Simulation summary

formula & space group & case & functional & remark & result \\
\hline
Ni2O6TaY & R3 & in the unit cell of ScNi2TaO6 & HSE06 & - & Debye temperature Θ_D from the average sound velocity 477.8 K \\
AuCoNb5V & Pmm2 & - & HSE06 & - & calculated band gap 0.0 eV \\
In3Ga2N5 & I-4m2 & - & MACE-MPA-0 (machine-learned potential) & - & average volume per atom 14 Å3/atom \\
corundum-type diindium trioxide & R-3c & applied [1-100]–[11-20] shear of +6.75% & HSE06 & doubtful & directionally averaged hole effective mass (harmonic mean) 1.516 m₀ \\
NpN & P63mc & - & r²SCAN & doubtful & arithmetic mean of the Voigt and Reuss shear moduli 32.58 GPa; Hill-averaged Young's modulus 89.47 GPa; ν_H 0.373; aggregate compressional wave velocity V_P 3.842 km s⁻¹; polycrystalline transverse sound velocity 1.728 km s⁻¹; Debye temperature Θ_D from the average sound velocity 217.1 K \\
SSe9Sn3W2 & P3m1 & - & r2SCAN+rVV10 & - & E_f -0.3 eV per atom \\
BaMg2O3 & Immm & - & r²SCAN & - & average volume per atom 13 Å3/atom \\
SrClI & C2/m & - & rev-vdW-DF2 & - & bulk modulus B_0 22 GPa \\
Mo5TaTiW & I4mm & - & PBEsol & - & average volume per atom 16 Å3/atom \\
silver(I) dicyanamide & Cmcm & - & HSE06+D3(BJ) & doubtful: it includes the strain energy of another functional's geometry & E_f 0.5 eV per atom \\
C8NbV7 & P3m1 & - & PBEsol & - & E_f 0.0 eV per atom \\
Au3CuLa2Pb4 & P-4m2 & in the unit cell of La2CuAu3Sn4 & PBEsol & doubtful & electronic density of states near the Fermi level (within about 0.2 eV) 0.350 states/eV per atom \\
C14H4O12 & P-1 & - & MACE-MPA-0 (machine-learned potential) & doubtful: it includes the strain energy of another functional's geometry & E_f -0.3 eV per atom \\
Sr2TeBr2 & R-3m & - & LDA & - & E_f -2.2 eV per atom \\
21R-carborundum & R3m & under uniaxial strain of -2% in the [1-100] direction & Tersoff (force field) & - & total energy per atom referenced to zero strain 5.880 meV/atom; uniaxial tensile stress (negative in compression) -9.087 GPa \\
magnesium silicon nitride & Cm & in the unit cell of MgGeN2 & TPSS & - & effective mass of electrons 0.28 m₀ \\